Simulation summary

[r²SCAN] RhPd4Pt4 [I4/mmm]: calculated band gap with spin-orbit coupling = 0.00 eV
[r²SCAN] Pa₂U₂Se₇ [Imm2, no. 44]: calculated band gap with spin-orbit coupling = 0.00 eV
[r²SCAN] Mg4Pd2PtAu [R-3m]: calculated band gap with spin-orbit coupling = 0.00 eV
[r²SCAN] La3Pd2Sn2 [Pbcm]: calculated band gap with spin-orbit coupling = 0.00 eV
[r²SCAN] AuHf₄S₈ [F4̄3m, no. 216]: calculated band gap with spin-orbit coupling = 0.00 eV
[r²SCAN] Hf5Zr3 [Pmm2]: calculated band gap with spin-orbit coupling = 0.00 eV
[r²SCAN] Pu(BH₄)₂ [R3̄m, no. 166]: calculated band gap with spin-orbit coupling = 0.00 eV
[r2SCAN+rVV10] AgTe2S4 [C2/m]: calculated band gap with spin-orbit coupling = 0.00 eV